With PBEsol, we obtain for the band of the Hf-O stretch of O bonded to Ge and Hf (mixed with the skeletal bend at Ge bonded to four O; one mode per cell) at the reacting site after the step Ge-O-H* + Hf(NMe2)4 → Ge-O-Hf(NMe2)3* + HNMe2 (earlier: GeCl4 binds at O-H and loses Cl as HCl, then H2O replaces the grafted group's Cl with OH, releasing HCl (three times)) on SiO2(101) (α-cristobalite, 4.9 single silanols/nm²) (1.6 nm² cell) (remark: not checked against measurements; the product may have lower forms; less sure, as it couples to atoms that were held) an infrared intensity I⊥ (per cell, field perpendicular to the surface plane) of 55 km/mol.